La3Y (Pm-3m) by PBEsol (remark: doubtful) → mixing energy relative to La and Y in the Fm-3m structure -3.690 meV/atom